AlLiS2 (No. 115) by HSEsol -> formation enthalpy -1.41 eV atom⁻¹
NbHgRbF6 (No. 216) by r2SCAN -> formation enthalpy -2.98 eV atom⁻¹